formula  symmetry  method  remark  mixing enthalpy with respect to I4̄2m Ge₃Si₅ and I4̄2m C₃Si₅ [meV per atom]
ordered Ge₀.₅Si₂.₅C  I4̄  DFT-LDA  doubtful: it includes the strain energy of another functional's geometry  36.86